DFT results

Within HSE06 hybrid DFT, the Zr_Y defect in cubic yttrium oxide in Ia-3 (on the Y site with 6 O neighbours at a mean 2.28 Å, net spin 0 μB at charge +1 and 1 μB at charge 0, in a metastable form at charge +1) (remark: such values missed their lab check) is found to have a relaxation energy (charge +1, from the geometry of charge 0) of 1.26 eV, a Huang Rhys factor (charge +1, from the geometry of charge 0) of 30, an effective phonon energy (charge +1, along the +1/0 configuration coordinate) of 38 meV and an effective phonon energy (charge 0, along the +1/0 configuration coordinate) of 36 meV.
The Zn_In defect in bixbyite indium oxide in Ia-3 (on the In site with 6 O neighbours at a mean 2.19 Å, net spin 2 μB at charge +1 and 1 μB at charge 0) was studied in r2SCAN meta-GGA (remark: the same atoms are lower as another defect; from an extrapolated curve; such values missed their lab check), where its relaxation energy (charge +1, from the geometry of charge 0) equals 0.31 eV and its Huang Rhys factor (charge +1, from the geometry of charge 0) equals 6.3.
Within DD-r²SCAN, the (O_C–Va_C) defect complex in cubic diamond (carbon) (net spin 3 μB at charge -1 and 2 μB at charge -2) (remark: the spin is unsure; a lower electronic state was found; such values missed their lab check) is found to have a relaxation energy (charge -1, from the geometry of charge -2) of 0.28 eV, a Huang Rhys factor (charge -1, from the geometry of charge -2) of 4.0, an effective phonon energy (charge -1, along the -1/-2 configuration coordinate) of 69 meV, a relaxation energy (charge -2, from the geometry of charge -1) of 0.27 eV, a Huang Rhys factor (charge -2, from the geometry of charge -1) of 3.9 and an effective phonon energy (charge -2, along the -1/-2 configuration coordinate) of 68 meV.
Within HSE06 hybrid DFT, the Mn_B defect in cubic boron arsenide in F-43m (net spin 4 μB at charge 0 and 5 μB at charge -1) (remark: such values missed their lab check) is found to have a relaxation energy (charge 0, from the geometry of charge -1) of 0.09 eV, a Huang Rhys factor (charge 0, from the geometry of charge -1) of 4.1, an effective phonon energy (charge 0, along the 0/-1 configuration coordinate) of 21 meV, a relaxation energy (charge -1, from the geometry of charge 0) of 0.09 eV, a Huang Rhys factor (charge -1, from the geometry of charge 0) of 4.3 and an effective phonon energy (charge -1, along the 0/-1 configuration coordinate) of 22 meV.
Within HSE06 hybrid DFT, the (Al_Si–Te_Si) defect complex in diamond cubic silicon in Fd-3m (net spin 0 μB at charge +1 and 1 μB at charge 0) (remark: depends on the cell's size; such values missed their lab check) is found to have a relaxation energy (charge +1, from the geometry of charge 0) of 0.03 eV, a Huang Rhys factor (charge +1, from the geometry of charge 0) of 1.6, an effective phonon energy (charge +1, along the +1/0 configuration coordinate) of 19 meV, a relaxation energy (charge 0, from the geometry of charge +1) of 0.02 eV, a Huang Rhys factor (charge 0, from the geometry of charge +1) of 1.4 and an effective phonon energy (charge 0, along the +1/0 configuration coordinate) of 17 meV.
Within HSE06 hybrid DFT, the (N_C–N_i) defect complex in 4H-silicon carbide (on the quasi-cubic site of C, net spin 0 μB at charge +2 and 1 μB at charge +1) (remark: the pair isn't bound at some charges; such values missed their lab check) is found to have a relaxation energy (charge +2, from the geometry of charge +1) of 0.48 eV, a Huang Rhys factor (charge +2, from the geometry of charge +1) of 6.5, an effective phonon energy (charge +2, along the +2/+1 configuration coordinate) of 67 meV, a relaxation energy (charge +1, from the geometry of charge +2) of 0.51 eV, a Huang Rhys factor (charge +1, from the geometry of charge +2) of 6.6 and an effective phonon energy (charge +1, along the +2/+1 configuration coordinate) of 72 meV.
A vacancy of Al in θ-Al2O3 in C2/m (on the Al site with 4 O neighbours at a mean 1.77 Å, net spin 2 μB at charge -1 and 1 μB at charge -2, in a metastable form at charge -2) was studied in HISS (remark: such values missed their lab check), where its relaxation energy (charge -1, from the geometry of charge -2) equals 1.59 eV, its Huang Rhys factor (charge -1, from the geometry of charge -2) equals 23, its effective phonon energy (charge -1, along the -1/-2 configuration coordinate) equals 63 meV, its relaxation energy (charge -2, from the geometry of charge -1) equals 1.61 eV, its Huang Rhys factor (charge -2, from the geometry of charge -1) equals 22 and its effective phonon energy (charge -2, along the -1/-2 configuration coordinate) equals 68 meV.
Within r2SCAN meta-GGA, the (Va_Si–H_i) defect complex in quartz (silica) in P3221 (net spin 1 μB at charge 0 and 0 μB at charge -1, in a metastable form at charge 0 and -1) (remark: such values missed their lab check) is found to have a relaxation energy (charge 0, from the geometry of charge -1) of 1.19 eV, a Huang Rhys factor (charge 0, from the geometry of charge -1) of 32, an effective phonon energy (charge 0, along the 0/-1 configuration coordinate) of 30 meV, a relaxation energy (charge -1, from the geometry of charge 0) of 1.42 eV, a Huang Rhys factor (charge -1, from the geometry of charge 0) of 36 and an effective phonon energy (charge -1, along the 0/-1 configuration coordinate) of 33 meV.
The Re_Al defect in wurtzite aluminum nitride (net spin 2 μB at charge +2 and 1 μB at charge +1) was studied in HISS (remark: such values missed their lab check), where its relaxation energy (charge +2, from the geometry of charge +1) equals 0.79 eV, its Huang Rhys factor (charge +2, from the geometry of charge +1) equals 20, its effective phonon energy (charge +2, along the +2/+1 configuration coordinate) equals 33 meV, its relaxation energy (charge +1, from the geometry of charge +2) equals 0.81 eV, its Huang Rhys factor (charge +1, from the geometry of charge +2) equals 20 and its effective phonon energy (charge +1, along the +2/+1 configuration coordinate) equals 33 meV.
Within r2SCAN meta-GGA, the Ni_Zr defect in monoclinic zirconia (net spin 2 μB at charge -2 and 1 μB at charge -3) (remark: one charge would lose its carrier to a band; from an extrapolated curve; such values missed their lab check) is found to have a relaxation energy (charge -3, from the geometry of charge -2) of 1.31 eV.
Within r2SCAN meta-GGA, the (Si_As–Va_As) defect complex in zinc-blende gallium arsenide in F-43m (net spin 1 μB at charge +1 and 0 μB at charge 0) (remark: one charge is never the lowest (negative U); one charge would lose its carrier to a band; such values missed their lab check) is found to have a relaxation energy (charge 0, from the geometry of charge +1) of 0.60 eV.
Within r²SCAN with HSE06 band edges + a polaron self-interaction correction, the B_Ga defect in monoclinic gallium oxide (on the 4i site with 4 O neighbours at a mean 1.85 Å) is found to have a relaxation energy (electron capture at charge +1) of 1.14 eV, a lower bound on the Huang Rhys factor (electron capture at charge +1) of 18.2, a classical barrier to nonradiative capture (electron capture at charge +1) of 0.80 eV and an emission width at 300 K (electron capture at charge +1) of 0.69 eV.